{"compound": "GeI3", "space_group": "R-3, No. 148", "system": "scheme: MBD-FI, parts: molecules", "method": "HSE06 without dispersion (on r2SCAN+rVV10's structures)", "lattice energy E_latt at the HSE06 level with no dispersion term [kJ/mol]": -1.1}